When CuAu-ordered AlGaN$_{2}$ ((001)-plane biaxial strain: +2%, cell clamped out of plane) is calculated with PET-MAD-S 1.6+D3(BJ) (machine-learned potential), the lowest q = 0 optical phonon frequency ν$_{opt}$ (minus sign if imaginary) is 264.3 1/cm.
When delta2-molybdenum mononitride is calculated with WC, the density of electronic states g(E) within roughly 0.2 eV on either side of the Fermi level is 0.474 states/eV per atom and the Fermi velocity averaged over the Fermi surface is 6.984 10⁵ m/s.
When cesium lithium chromate (F$\bar{4}$3m, cubic) (under biaxial strain of -3% in the (111) plane) is calculated with GGA-PBE (remark: without LO-TO splitting), the highest optical phonon frequency at Γ is 941 1/cm.
When rhombohedral ordered HgS<sub>0.25</sub>Se<sub>0.25</sub>Te<sub>0.5</sub> (#160) is calculated with Stillinger-Weber (force field), the bulk modulus is 49 GPa.
When BaTiO3 (Pm-3m) is measured, the bulk modulus is 200 GPa (cubic perovskite). We ran PW91 on cubic BaTiO3 (Pm-3m) and found that its bulk modulus is 166 GPa.
We ran revPBE+D3 on Mg2SnGeO6 (R3) (+2% uniaxial strain along [11-20]) and found that its electron effective mass m* is 0.30 mₑ.
When Mn$_{4}$O$_{3}$S$_{3}$ (R32, rhombohedral) is calculated with HSEsol, the largest on-site spin moment is 4.418 Bohr magnetons.
We ran GGA-PBE on WMoTe$_{4}$ (P$\bar{6}$m2, hexagonal) and found that its calculated smallest valence-to-conduction band gap at the same k-point is 0.918 eV.
We ran GGA-PBE on GeC (R-3m) (on the lattice of SiC) and found that its isotropic shear modulus μ (Hill approximation) is 142.6 GPa, its Hill-averaged Young's modulus is 360.9 GPa, its elastic constant C$_{11}$ is 510.1 GPa, its elastic constant C$_{12}$ is 154.2 GPa, its elastic constant C$_{13}$ is 100.5 GPa and its elastic constant C$_{33}$ is 579.9 GPa.
We ran r²SCAN on Zr5TaC4 (P3m1) (at 4.5 GPa) and found that its ΔV/V$_{0}$ is -2.937 %.
We ran GGA-PBEsol on Ni$_{4}$TiPbO$_{8}$ (F$\bar{4}$3m, cubic) (remark: not the ground state) and found that its lowest q = 0 optical phonon frequency ν$_{opt}$ (minus sign if imaginary) is 106.4 1/cm.
We ran HSE on BaPbSn2O6 (Amm2) (+0.5% biaxial strain in the (001) plane) and found that its calculated smallest valence-to-conduction band gap at the same k-point is 3.305 eV.
When a freestanding sheet of HfSeTe is calculated with RPBE, the conduction band minimum below the vacuum level is 4.57 eV.
We ran MACE-MPA-0 (machine-learned potential) on MnFe$_{4}$Co$_{3}$ (Cmm2, orthorhombic) and found that its lowest q = 0 optical phonon frequency ν$_{opt}$ (minus sign if imaginary) is 37.40 1/cm.
When Na2TaNbO6 (P4/mmm) is calculated with GGA-PBE, the isotropic shear modulus μ (Hill approximation) is 107.8 GPa, the Hill-averaged Young's modulus is 271.6 GPa and the energy per atom referenced to the P4mm structure is 3.64 meV per atom.
When Fe5ZnO8 (F-43m) is calculated with rSCAN, the density of electronic states g(E) within roughly 0.4 eV on either side of the Fermi level is 0.290 states/eV per atom, the spin polarization P close to the Fermi level is -87.26 % and the largest on-site spin moment is 3.934 Bohr magnetons.